Simulation summary

formula; space group; system; method; remark; result; measured
tetragonal Be1 Li1 P1; P4/nmm, #129; +0.75% uniaxial deformation along [001]; DFT-PBEsol; without LO-TO splitting; highest Γ-point phonon frequency 627 cm^-1; -
trigonal Ga2 O6 Sn1 Zn1; P-3m1, #164; -; PBEsol+U+D3(BJ); doubtful: the gap is so narrow that the bands may be crossed or inverted; calculated bandgap 0.03 eV; -
monoclinic Au1 Br4 Tl1; C2/m, #12; (010) biaxial strain, ε = -2.25%; r²SCAN+rVV10; -; "cell parameter a 7.551 Å; b-axis lattice constant 13.02 Å; cell parameter along the c axis 4.062 Å; mass density 6.364 g/cm³; average nearest-neighbour interatomic distance 2.601 Å; shortest Au nearest-neighbour distance 2.452 Å"; -
Pt4Si3Ge; Pm; -; PET-OMAD-S (machine-learned potential); -; formation energy per atom -0.68 eV atom⁻¹; -
trigonal As2 Na2 Th1; P-3m1, #164; -; vdW-DF-cx; doubtful; direction-averaged hole mass m_h (harmonic mean) 0.942 m_e; -
ZrRhBi; F-43m; +2% biaxial strain in the (001) plane, other dimensions held; DFT-PBEsol; doubtful; static relative permittivity 27.4; -
NaBa2CsCl6; R3; -; BLYP; -; effective mass of electrons 0.44 m_e; -
LaBiAl2O6; Imm2; -1.5% uniaxial strain along [100]; DFT-r2SCAN; -; "elastic strain energy 2.464 meV atom⁻¹; uniaxial stress (+ tensile, − compressive) -4.855 GPa"; -
alpha-dibismuth triselenide; -; +1.2% uniaxial deformation along [11-20]; r²SCAN+D3(BJ); -; frequency of the lowest Γ-point optical mode (negative values denote imaginary frequencies) 39.64 cm^-1; -
Ta3TiW2C3; P3m1; -; WC; -; electronic density of states near the Fermi level (within about 0.2 eV) 0.491 states/eV per atom; -
trigonal Hf1 Se1 Te1; P3m1, #156; (0001) biaxial strain, ε = +3%; r²SCAN+D3(BJ); -; atomic volume 29.3 Å3/atom; -
TiAg2; Cmcm; -; PBEsol+SOC; "not the ground state; doubtful: it includes the strain energy of another functional's geometry"; relative energy E_rel (reference: P4/nmm structure) 39.36 meV atom⁻¹; -
ilmenite cadmium metastannate; R-3, #148; (10-10) biaxial strain, ε = +2.4%; DFT-r2SCAN; -; "elastic strain energy 9.677 meV atom⁻¹; mean in-plane stress σ_∥ (positive = tensile) 4.844 GPa"; -
tetragonal Al2 Si1 Ti1; I-4m2, #119; -; DFT-PBEsol; -; atomic volume 14.5 Å3/atom; -
FeSi2; P42/mnm; -; DFT-PBEsol; -; calculated bandgap 0.24 eV; FeSi2 (Cmce): band gap 0.88 eV (thermal gap extrapolated to 0 K, intrinsic range, resistivity vs temperature)
half-Heusler NbIrSn; -; -; MACE-MPA-0 (machine-learned potential); -; frequency of the lowest Γ-point optical mode (negative values denote imaginary frequencies) 149.9 cm^-1; -
trigonal Au2 In2 Sb1; P-3m1, #164; -; DFT-r2SCAN; -; atomic volume 24.1 Å3/atom; -
BaCaCdO3; Cmcm; -; DFT-PBEsol; -; calculated E_g (direct) 2.089 eV; -
monoclinic ordered LiTlS0.5Te1.5; C2, #5; (001) biaxial strain, ε = -1%; DFT-HSE06; -; calculated bandgap 1.35 eV; -
Ga4AlP4Sb; Imm2; -; MACE-MPA-0 (machine-learned potential); -; frequency of the lowest Γ-point optical mode (negative values denote imaginary frequencies) 66.93 cm^-1; -
tetragonal Fe2 Mn1 Pt3; P4/mmm, #123; -; MS1; not the ground state; "electronic density of states near the Fermi level (within about 0.2 eV) 0.605 states/eV per atom; spin polarisation of the electronic states near the Fermi level -51.34 %; maximum local spin moment 3.980 μB"; -
B11 TiAg; P4/nmm; +3.6% shear strain between [100] and [001]; DFT-r2SCAN; -; "electronic density of states near the Fermi level (within about 0.2 eV) 0.410 states/eV per atom; average Fermi velocity 4.299 10⁵ m/s; elastic strain energy 4.296 meV atom⁻¹; shear component of the stress tensor 2.219 GPa"; -
monoclinic ordered Hf0.5Ti0.5MoN; Pm, #6; -; SevenNet-l3i5 (machine-learned potential); -; atomic volume 12.8 Å3/atom; -
trigonal Hf1 Mo3 S6 Te2; P3m1, #156; -; HSE06+D3(BJ); -; formation energy per atom -0.95 eV atom⁻¹; -
trigonal Mo1 S2 Se2 V1; P3m1, #156; 4 GPa; PBEsol+SOC; -; magnetic moment 0.11 μB/atom; -
Sc2Ga2AlN5; R3m; -; DFT-r2SCAN; -; "mass density 4.372 g/cm³; average nearest-neighbour interatomic distance 1.960 Å; cell parameter a 3.262 Å; cell parameter along the c axis 40.35 Å; average Sc-site bond length (4 nearest neighbors) 2.060 Å"; -
hexagonal Li1 Rb1 Se1; P-6m2, #187; -; DFT-PBEsol; -; "second-order elastic constant C33 40.44 GPa; second-order elastic constant C44 11.80 GPa; Poisson's ratio (Hill) 0.234; longitudinal wave velocity of the polycrystalline aggregate 3.561 km s⁻¹; polycrystalline shear wave velocity 2.099 km s⁻¹; Debye temperature Θ_D from the average sound velocity 229.2 K"; -
tetragonal Bi2 Cu2 O2 S1 Se1; P4mm, #99; -; HSE06+D3(BJ); without LO-TO splitting; highest Γ-point phonon frequency 460 cm^-1; -
tetragonal Br6 Po1 Rb2; I4/m, #87; -; SG4; -; calculated bandgap 2.71 eV; -
monoclinic Br2 Cl1 H1 Rb4; P2/m, #10; -; DFT-HSE06; without LO-TO splitting; highest Γ-point phonon frequency 448 cm^-1; -
hexagonal As1 La1 Pd1; P63/mmc, #194; -; DFT-PBEsol; -; frequency of the lowest Γ-point optical mode (negative values denote imaginary frequencies) -30.82 cm^-1; -
tetragonal B1 C3 Ti3; P4/mmm, #123; -; MS-B86bl; -; electronic density of states near the Fermi level (within about 0.2 eV) 0.240 states/eV per atom; -